Computed values

Q: What does r2SCAN meta-GGA give for tetragonal Au3Ca4Sb (I4/mmm)?
A: The a is 5.237 Å and the c lattice constant is 14.48 Å.

Q: What does MACE-MPA-0 (machine-learned potential) give for trigonal AuBiIn (P3m1)?
A: The formation energy from the elements is -0.13 eV per atom.

Task: estimate the GGA-PBEsol result for the trigonal Be2HgTe4Zn (11-20) surface (P3m1) (slab thickness = 6.3 Å).
Answer: E_surf 0.25 J/m²

Task: estimate the MACE-MPA-0 (machine-learned potential) result for the (100) surface of Ti4VBi2 (I4/mcm) (10.4 Å film).
Answer: E_surf 1.06 J/m²

Task: estimate the r²SCAN+SOC result for Si substituting for As (site 1 of 4) in GaAl4NAs4 (Cm) (1 in 20) (remark: doubtful: it includes the strain energy of another functional's geometry).
Answer: substitution energy E_sub 2.16 eV

Experiment gives undoped HfSiO4 (amorphous) a band gap of 6.0 eV.
Task: estimate the HSE06 hybrid DFT result for Al substituting for Si in HfSiO4 (I41/amd) (25% Al).
Answer: theoretical largest energy gap near the Fermi level 6.562 eV, theoretical HOMO-LUMO energy gap ΔEHL 0.000 eV, net spin magnetisation per cell 1 μ_B and maximum local spin moment 0.150 μ_B

Task: estimate the SOGGA result for orthorhombic PbRh6Sn (Cmmm).
Answer: formation energy from the elements -0.11 eV per atom

Q: What does r2SCAN meta-GGA give for MoNiB2 (P21/m)?
A: The atomic volume is 9.2 A^3/atom.